First-principles data

According to DFT (LDA), IrAl$_3$ (space group R$\bar{3}$m, no. 166) has an electronic DOS in a window of about ±0.2 eV centered on the Fermi energy of 0.398 states/eV per atom.
According to PBE+rVV10L, the (001) surface of rock-salt HfN (space group Fm-3m) (6.8 Å film) has an electronic DOS in a window of about ±0.2 eV centered on the Fermi energy of 0.345 states/eV per atom.
At the DFT (PBEsol) level, the (110) surface of L10 CoNi (space group P4/mmm) (6.9 Å film) shows an electronic DOS in a window of about ±0.2 eV centered on the Fermi energy of 1.349 states/eV per atom and a maximum local spin moment of 1.852 μB.
According to DFT (PBEsol), the (100) ZrGe surface (space group Pnma, no. 62) (3.5 Å film) has an electronic DOS in a window of about ±0.2 eV centered on the Fermi energy of 0.890 states/eV per atom.
At the DFT (LDA) level, a sheet of HfSeTe (space group P3m1) (4 layers) shows an electronic DOS in a window of about ±0.2 eV centered on the Fermi energy of 0.229 states/eV per atom.
According to WC, the (010) TiVCo$_2$Si$_2$ surface (space group P2$_1$/m, no. 11) (7.3 Å film) has an electronic DOS in a window of about ±0.2 eV centered on the Fermi energy of 1.179 states/eV per atom.
According to DFT (PBEsol), the (010) ScNbSiGe surface (space group Pmc2$_1$, no. 26) (10.4 Å film) has an electronic DOS in a window of about ±0.2 eV centered on the Fermi energy of 0.740 states/eV per atom.
According to DFT (PBE), the (11$\bar{2}$0) CoCuGa$_3$ surface (space group P3m1, no. 156) (8.2 Å film) has an electronic DOS in a window of about ±0.2 eV centered on the Fermi energy of 0.478 states/eV per atom.
At the AM05 level, the (100) Y$_2$AlSnGe$_2$ surface (space group C2/m, no. 12) (10.4 Å film) shows an electronic DOS in a window of about ±0.2 eV centered on the Fermi energy of 0.471 states/eV per atom.
At the DFT (PBE) level, the (100) surface of TiW (space group Cmmm) (6.3 Å film) shows an electronic DOS in a window of about ±0.2 eV centered on the Fermi energy of 1.681 states/eV per atom.
At the DFT (PBEsol) level, TiSi (space group Cmmm, no. 65) shows an electronic DOS in a window of about ±0.2 eV centered on the Fermi energy of 0.571 states/eV per atom and an avg. Fermi velocity v$_F$ of 4.664 10⁵ m/s.
At the DFT (PBEsol) level, the (100) surface of Y2AlSi2 (space group Immm) (4.1 Å film) (remark: doubtful) shows an electronic DOS in a window of about ±0.2 eV centered on the Fermi energy of 0.491 states/eV per atom.